DFT results

According to DFT (r2SCAN), double perovskite Eu$_{2}$HoTaO$_{6}$ (remark: 4f levels left out) has a calculated smallest direct band-gap energy E$_{g}$,dir of 0.61 eV.
At the DFT (r2SCAN) level, CaB$_{4}$ (P4/mbm, no. 127) shows an E$_{f}$ of -0.47 eV atom⁻¹.
According to DFT (r2SCAN), a (110) slab of Sr$_{8}$Bi$_{4}$O$_{17}$ (Cm, no. 8) (remark: perhaps lowered by a distortion) has a specific surface energy of 0.76 J m⁻².
At the hybrid DFT (HSE06) level, SiSeS (P2$_{1}$/c, no. 14) shows a calculated E$_{gap}$ of 3.69 eV.
At the r2SCAN+DMFT at 600 K with a fixed double counting level, ScMn$_{6}$Ge$_{6}$ (P6/mmm, no. 191) shows a share of the density of states projected onto magnetic ions at the poorer gap edge in dynamical mean-field theory (0 if there is no gap or a wide band sets it) of 0.00 %.
At the G0W0@r2SCAN level, rutile GeO2 (P42/mnm) shows a calculated E$_{g}$,dir − E$_{g}$ (G0W0, no excitonic effects) of 0.00 eV.
According to DFT (r2SCAN), La$_{6}$Ir$_{2}$O (P2$_{1}$/c, no. 14) has an E$_{f}$ of -1.13 eV atom⁻¹.
According to DFT (r2SCAN), a (11$\bar{2}$8) slab of Sr$_{3}$SbBO$_{3}$ (P6$_{3}$/mmc, no. 194) has an ionization potential (IP) of 3.24 eV.
At the r2SCAN+U level, LaCuO3 (R-3c) shows a rigidity modulus of 71 GPa and an elastic modulus of 187 GPa.
At the DFT (r2SCAN) level, CoNi (R-3m) shows a rigidity modulus of 99 GPa and an elastic modulus of 260 GPa. In the lab, CoNi (fcc, Fm-3m) shows a shear modulus of 69.6 GPa and a Young's modulus of 183.4 GPa (tensile test).
According to DFT (r2SCAN), a (100) slab of Pd$_{7}$Au$_{3}$ (C2/m, no. 12) has a specific surface energy of 1.60 J m⁻².
According to r2SCAN+DMFT at 600 K with a fixed double counting, paramagnetic, FeCo$_{5}$Ga$_{6}$ (Immm, no. 71) has a DMFT gap in the paramagnetic phase of 0.0 eV, a ratio of the DMFT effective mass to the band mass of 1.46, a γ$_{DMFT}$ per f.u. of 15.3 mJ/(mol K²), a max. local √⟨m_z²⟩ (DMFT) of 1.74 μB and a largest long-lived local moment of the paramagnet along a single axis from dynamical mean-field theory of 0.29 μB.
At the DFT (r2SCAN) level, Ni4B3 (Pnma) shows a ρ$_{calc}$ of 7.72 g/cc, a signed distance to the hull of all other phases (positive above) of -19 meV atom⁻¹, an atomisation energy per atom of 5.59 eV atom⁻¹ and a density of states at the Fermi energy of 0.39 per eV per atom. In the lab, it shows a density of 7.55 g/cm³ (o-Ni4B3, orthorhombic).
According to DFT (r2SCAN), SmGaGe (P3m1) has an E$_{f}$ of -0.80 eV atom⁻¹.
At the DFT (r2SCAN) level, ordered CuGa$_{0.5}$Al$_{0.5}$Se$_{2}$ (I$\bar{4}$, no. 82) shows an E$_{f}$ of -0.66 eV atom⁻¹.
At the DFT (r2SCAN) level, RuIrO$_{4}$ (Cmmm, no. 65) shows a magnetic moment of 0.00 μB/atom.
At the DFT (r2SCAN) level, FeB-type LaCu (no spin) shows an average volume per atom of 24.6 Å³/atom.
According to DFT (r2SCAN), a (010) slab of ordered Ga$_{0.2}$Al$_{0.8}$Sb (Imm2, no. 44) has a specific surface energy of 0.60 J m⁻².
At the the RPA on formation and cohesion (on r2SCAN's orbitals) level, Ba$_{2}$S$_{3}$ (C2/m, no. 12) shows an E$_{coh}$ (RPA) of 4.21 eV atom⁻¹ and a RPA-calculated E$_{form}$ of -1.85 eV atom⁻¹.
At the r2SCAN+rVV10 level, Rb7NbAs4 (Pmn21) shows a magnetic moment of 0.00 μB/atom.
At the DFT (r2SCAN) level, MnFeAl$_{12}$ (Amm2, no. 38) shows a magnetic moment of 0.00 μB/atom.
According to DFT (r2SCAN), a (131) slab of CaSc$_{4}$O$_{6}$ (C2/m, no. 12) has a vacuum work function of 2.71 eV.
At the G0W0@r2SCAN level, Bi$_{2}$(SO$_{3}$)$_{2}$(SO$_{4}$) (C2/c, no. 15) shows a smallest vertical quasi-particle gap at the G₀W₀ level with an r²SCAN reference of 6.06 eV and an E$_{g}$,dir − E$_{g}$ (G0W0 on r2SCAN) of 0.10 eV.
At the DFT (r2SCAN) level, Ag$_{2}$AlBS$_{4}$ (I$\bar{4}$, no. 82) shows an E$_{f}$ of -0.61 eV atom⁻¹.